DFT results

| formula | symmetry | case | functional | V/N [Å³/atom] |
|---|---|---|---|---|
| Ge6 Nb1 V2 | C222 | -2.25% (010) biaxial strain | DFT (PBEsol) | 14.4 |
| Ru1 Ta3 | P21/m | - | PET-OMat-S (machine-learned potential) | 17.1 |
| Bi2 S2 Se1 | R-3m | - | rev-vdW-DF2 | 27.1 |
| Cu4 Pt3 | R3m | -1% (0001) biaxial strain | MEAM (force field) | 13.4 |
| Li1 Rh1 Si1 Zr1 | F-43m | - | DFT-LDA | 14.1 |
| Ge1 Pd1 S1 | Pca21 | +0.75% (010) biaxial strain | hybrid DFT (HSE06) | 17.2 |
| nickel(III) fluoride | R-3 | - | vdW-DF2 | 11.4 |
| C1 Pb1 Y3 | Pm-3m | -0.8% (110) biaxial strain | TM | 23.0 |